Computed values

We ran WC on Hf3Zr2C5 in C2/m (remark: doubtful: it includes the strain energy of another functional's geometry) and found that its formation energy is -1.04 eV per atom. We ran DFT-PBEsol on BiPSe4 in Cmcm and found that its formation energy is -0.06 eV per atom. When CaFeCO4 in Cccm is calculated with PBE+U, the formation energy is -2.25 eV per atom. When TiSiC2 in R3m is calculated with BLYP, the formation energy is -0.24 eV per atom. We ran vdW-DF-cx on V3Zn in Pmm2 and found that its formation energy is 0.06 eV per atom. We ran PET-OMat-S (machine-learned potential) on Zn5Ga in R32 and found that its formation energy is 0.02 eV per atom. When Zr3ZnN in Cmcm is calculated with optB88-vdW (remark: doubtful: it includes the strain energy of another functional's geometry), the formation energy is -1.09 eV per atom. When Mg3NiSi4O12 in C2 is calculated with PBE+U, the formation energy is -3.04 eV per atom. We ran PBE+D3 on NaH4GaO4 in P2/m and found that its formation energy is -1.33 eV per atom. We ran MACE-MPA-0 (machine-learned potential) on WNbIrPt in Pmm2 and found that its formation energy is -0.43 eV per atom. We ran DFT (LDA) on Cu4In3ScO8 in P2/m (remark: doubtful: it includes the strain energy of another functional's geometry) and found that its formation energy is -1.66 eV per atom. When Ti2MoAlC2 in P63mc is calculated with DFT (LDA) (remark: doubtful: it includes the strain energy of another functional's geometry), the formation energy is -0.70 eV per atom. We ran PET-OMat-S (machine-learned potential) on In4P2AsSb in Pm and found that its formation energy is -0.16 eV per atom. When Mg3Zn3Ga4N8 in C2 is calculated with PET-OMat-S (machine-learned potential), the formation energy is -0.29 eV per atom. We ran MS2 on KNbS3 in R3m and found that its formation energy is -1.07 eV per atom. We ran DFT-PBE on Cd4S2SeTe in I-4m2 and found that its formation energy is -0.40 eV per atom. When Hf3Ti2N5 in R-3m is calculated with MACE-MPA-0 (machine-learned potential), the formation energy is -1.79 eV per atom. We ran MS2 on ZrMoS5 in Pm (remark: doubtful: it includes the strain energy of another functional's geometry) and found that its formation energy is -0.61 eV per atom. We ran DFT-PBEsol on Ba2MnCrO6 in P4/mmm (remark: not the ground state) and found that its formation energy is -2.32 eV per atom. We ran PET-OMat-S (machine-learned potential) on cementite (Fe3C) and found that its formation energy is 0.02 eV per atom. As measured, it has a formation enthalpy of 21 kJ/mol, or 0.0544 eV/atom (cementite). We ran DFT-PBEsol on Ga3Al3As5P in P3m1 and found that its formation energy is -0.39 eV per atom. When Mo7CrN8 in P3m1 is calculated with WC (remark: doubtful: it includes the strain energy of another functional's geometry), the formation energy is -0.61 eV per atom. When Al5P2As2Sb in R3m is calculated with MACE-MPA-0+D3(BJ) (machine-learned potential), the formation energy is -0.38 eV per atom. We ran WC on Mg2ZrSnO6 in P4/mmm (remark: doubtful: it includes the strain energy of another functional's geometry) and found that its formation energy is -2.04 eV per atom. When Zr3SSe4Te in P3m1 is calculated with PBE+D3(BJ), the formation energy is -1.32 eV per atom. When Hg2BeSeTe2 in I-4m2 is calculated with DFT-PBEsol, the formation energy is -0.19 eV per atom. We ran DFT (LDA) on WMoSi2C4 in P3m1 (remark: doubtful: it includes the strain energy of another functional's geometry) and found that its formation energy is 0.18 eV per atom. When La2CuTiS6 in Fm-3m is calculated with DFT-PBEsol, the formation energy is -1.35 eV per atom. When BaPbSn2O6 in P4/mmm is calculated with DFT (LDA), the formation energy is -2.15 eV per atom. When Hg2SSe in P3m1 is calculated with DFT (LDA), the formation energy is -0.24 eV per atom. We ran MACE-MPA-0 (machine-learned potential) on Cd4HgS2Te3 in Cm and found that its formation energy is -0.45 eV per atom. When KMnH3 in Pm-3m is calculated with DFT-PBEsol, the formation energy is 0.03 eV per atom.